Simulation summary

| formula | system | functional | remark | C 1s core-level binding energy (CLBE, from the surface's pre-adsorption vacuum level, aligned to one measured peak) [eV] |
|---|---|---|---|---|
| clean (001)-oriented monoclinic HfO<sub>2</sub> surface | C atom (bonded to 3 H and C; one of 2 alike) of intact adsorbed Ru(EtCp)2, coverage 0.95 per nm² | PBEsol ΔSCF on r2SCAN+rVV10 geometries | its lab check passed, but had no case like this; the surface is metastable, as it has a lower form; partly dissociated, with a bond stretched by over 18%; a bond of the surface opens | 290.21 |